Calculated properties

According to DFT-r2SCAN, CaYGa4 intermetallic (P6/mmm) has a smallest gallium–gallium separation d_min of 2.42 Å, a minimum yttrium–gallium bond distance d_min of 3.17 Å and a minimum calcium–gallium bond distance d_min of 3.32 Å.